We ran HSE06 on the (001) surface of Ca5Pd2 (space group C2/c) (7.6 Å film) and found that its work function is 2.87 eV. We ran r2SCAN+rVV10 on a (0001)-oriented surface of Co₃Sn₄ (space group R-3m) (8.8 Å film) and found that its work function is 4.23 eV.